compound	symmetry	theory	bulk modulus B0 [GPa]
Ca3Rh2P2	Pbcm	r2SCAN	81
DyPdCu4	F-43m	r2SCAN	135
HfZrMo4	F-43m	r2SCAN	201
Fe2Si	P-3m1	r2SCAN	242
Y2Mo3Ge4	Pnma	r2SCAN	148
Zr2TiN	R-3m	r2SCAN	133
CaNd5In3	P-62m	r2SCAN	46
Ba3Ag4Cd4	Immm	r2SCAN	38
CsRbS	P4/nmm	r2SCAN+rVV10	18
ordered HgI1.5Br0.5	Cm	r2SCAN+rVV10	11
LiSrAl3N4	P-1	r2SCAN	139
Ba24CuSn7O40	I-4	r2SCAN	48